{"compound": "monoclinic Pu2ScLi3Te6", "space_group": "#12", "method": "r²SCAN+rVV10", "nearest neighbours (Sc–Te) [Å]": 2.96, "nearest neighbours (Li–Te) [Å]": 2.98, "nearest neighbours (Pu–Te) [Å]": 3.11}
{"compound": "orthorhombic CuTmB5O10", "space_group": "#72", "method": "r²SCAN+U", "nearest neighbours (B–O) [Å]": 1.34, "nearest neighbours (Cu–O) [Å]": 1.97, "nearest neighbours (Tm–O) [Å]": 2.22}
{"compound": "cubic ZrMg3", "space_group": "#221", "method": "r2SCAN meta-GGA", "nearest neighbours (Mg–Mg) [Å]": 3.15, "nearest neighbours (Mg–Zr) [Å]": 3.15}
{"compound": "triclinic FrSb2Te4", "space_group": "#2", "method": "r²SCAN+rVV10", "nearest neighbours (Sb–Te) [Å]": 2.80, "nearest neighbours (Te–Te) [Å]": 2.81, "nearest neighbours (Fr–Te) [Å]": 3.85}
{"compound": "Ba2Au4Ge3As", "space_group": "P-4m2", "method": "r2SCAN meta-GGA", "nearest neighbours (Au–Ge) [Å]": 2.62, "nearest neighbours (Au–As) [Å]": 2.68, "nearest neighbours (Ba–Ge) [Å]": 3.51}
{"compound": "rhombohedral Au6Pd12Sb", "space_group": "#148", "method": "r2SCAN meta-GGA", "nearest neighbours (Pd–Au) [Å]": 2.80, "nearest neighbours (Pd–Pd) [Å]": 2.80, "nearest neighbours (Pd–Sb) [Å]": 2.80}
{"compound": "rhombohedral C12H24B2F8GdNa5O21", "space_group": "#155", "method": "r²SCAN+rVV10", "nearest neighbours (H–O) [Å]": 0.96, "nearest neighbours (H–C) [Å]": 1.10, "nearest neighbours (C–O) [Å]": 1.24, "nearest neighbours (B–F) [Å]": 1.39, "nearest neighbours (Na–O) [Å]": 2.28, "nearest neighbours (Gd–O) [Å]": 2.37}
{"compound": "NiIr6Ga5", "space_group": "Immm", "method": "r2SCAN meta-GGA", "nearest neighbours (Ir–Ga) [Å]": 2.57, "nearest neighbours (Ni–Ir) [Å]": 2.61}
{"compound": "cubic Ce2O3", "space_group": "#206", "method": "r²SCAN+U", "nearest neighbours (Ce–O) [Å]": 2.38}
{"compound": "tetragonal ordered Hf0.5Ti0.5Zn3", "space_group": "#123", "method": "r2SCAN meta-GGA", "nearest neighbours (Ti–Zn) [Å]": 2.73, "nearest neighbours (Zn–Zn) [Å]": 2.73, "nearest neighbours (Hf–Zn) [Å]": 2.80}
{"compound": "KP2TeO8", "space_group": "P-3", "method": "r2SCAN meta-GGA", "nearest neighbours (P–O) [Å]": 1.48, "nearest neighbours (Te–O) [Å]": 2.05, "nearest neighbours (K–O) [Å]": 2.96}
{"compound": "tetragonal BiSn2In", "space_group": "#139", "method": "r²SCAN+rVV10", "nearest neighbours (In–Bi) [Å]": 3.07, "nearest neighbours (Sn–Sn) [Å]": 3.07}
{"compound": "tetragonal Cd4Pt2Sr", "space_group": "#136", "method": "r2SCAN meta-GGA", "nearest neighbours (Pt–Cd) [Å]": 2.77, "nearest neighbours (Sr–Pt) [Å]": 3.29}
{"compound": "monoclinic UK2I2Br4", "space_group": "#12", "method": "r²SCAN+U", "nearest neighbours (U–Br) [Å]": 2.78, "nearest neighbours (U–I) [Å]": 3.04, "nearest neighbours (K–Br) [Å]": 3.41}
{"compound": "tetragonal In5PtBa", "space_group": "#123", "method": "r2SCAN meta-GGA", "nearest neighbours (Pt–In) [Å]": 2.84, "nearest neighbours (Ba–In) [Å]": 3.43}
{"compound": "rhombohedral V3FeZn2O8", "space_group": "#166", "method": "r²SCAN+U", "nearest neighbours (Zn–O) [Å]": 1.96, "nearest neighbours (V–O) [Å]": 2.01, "nearest neighbours (Fe–O) [Å]": 2.03}
{"compound": "tetragonal RhSmSi3", "space_group": "#107", "method": "r2SCAN meta-GGA", "nearest neighbours (Rh–Si) [Å]": 2.34, "nearest neighbours (Sm–Si) [Å]": 3.08}
{"compound": "ThGaAl", "space_group": "P-6m2", "method": "r2SCAN meta-GGA", "nearest neighbours (Ga–Al) [Å]": 2.48, "nearest neighbours (Th–Al) [Å]": 3.27}
{"compound": "hexagonal ZnIr", "space_group": "#187", "method": "r2SCAN meta-GGA", "nearest neighbours (Ir–Zn) [Å]": 2.62}
{"compound": "NiPt6Ge", "space_group": "Fmmm", "method": "r2SCAN meta-GGA", "nearest neighbours (Ni–Pt) [Å]": 2.61, "nearest neighbours (Pt–Ge) [Å]": 2.61, "nearest neighbours (Pt–Pt) [Å]": 2.73}
{"compound": "tetragonal Ni2ZrCa", "space_group": "#123", "method": "r2SCAN meta-GGA", "nearest neighbours (Ni–Ni) [Å]": 2.64, "nearest neighbours (Zr–Ni) [Å]": 2.66, "nearest neighbours (Ca–Ni) [Å]": 3.13}
{"compound": "MnFeB", "space_group": "Pmma", "method": "r2SCAN meta-GGA", "nearest neighbours (B–B) [Å]": 1.87, "nearest neighbours (Fe–B) [Å]": 2.09, "nearest neighbours (Mn–B) [Å]": 2.22}
{"compound": "tetragonal SnNi7As2", "space_group": "#139", "method": "r2SCAN meta-GGA", "nearest neighbours (Ni–As) [Å]": 2.31, "nearest neighbours (Ni–Ni) [Å]": 2.61, "nearest neighbours (Ni–Sn) [Å]": 2.61}
{"compound": "triclinic Cu4O10Se3", "space_group": "#2", "method": "r²SCAN+U", "nearest neighbours (Se–O) [Å]": 1.67, "nearest neighbours (Cu–O) [Å]": 1.92}
{"compound": "La3Ag11", "space_group": "Immm", "method": "r2SCAN meta-GGA", "nearest neighbours (Ag–Ag) [Å]": 2.74, "nearest neighbours (La–Ag) [Å]": 3.21}
{"compound": "orthorhombic In5La6Sr", "space_group": "#71", "method": "r2SCAN meta-GGA", "nearest neighbours (La–La) [Å]": 3.17, "nearest neighbours (La–In) [Å]": 3.31, "nearest neighbours (Sr–La) [Å]": 3.64}
{"compound": "V2W7", "space_group": "P-3m1", "method": "r2SCAN meta-GGA", "nearest neighbours (V–W) [Å]": 2.70, "nearest neighbours (W–W) [Å]": 2.70}
{"compound": "orthorhombic Al2Ag9Sr3", "space_group": "#71", "method": "r2SCAN meta-GGA", "nearest neighbours (Ag–Al) [Å]": 2.69, "nearest neighbours (Ag–Ag) [Å]": 2.74, "nearest neighbours (Sr–Ag) [Å]": 3.27}
{"compound": "hexagonal Al2Pt3Sr", "space_group": "#191", "method": "r2SCAN meta-GGA", "nearest neighbours (Pt–Al) [Å]": 2.55, "nearest neighbours (Sr–Al) [Å]": 3.29}
{"compound": "monoclinic RuCuCa2O6", "space_group": "#5", "method": "r²SCAN+U", "nearest neighbours (Ru–O) [Å]": 1.93, "nearest neighbours (Cu–O) [Å]": 1.99, "nearest neighbours (Ca–O) [Å]": 2.28}
{"compound": "tetragonal InHg2Ca3", "space_group": "#123", "method": "r2SCAN meta-GGA", "nearest neighbours (Ca–Hg) [Å]": 3.22, "nearest neighbours (Ca–In) [Å]": 3.34}
{"compound": "rhombohedral SnCu2Cl6", "space_group": "#146", "method": "r²SCAN+rVV10", "nearest neighbours (Cu–Cl) [Å]": 2.22, "nearest neighbours (Sn–Cl) [Å]": 2.48}